When Cr₂MnTa (F4̄3m, cubic) (under biaxial strain of +2.4% in the (111) plane) is calculated with N12, the lowest optical phonon at the zone centre (negative if imaginary) is 224.6 cm⁻¹.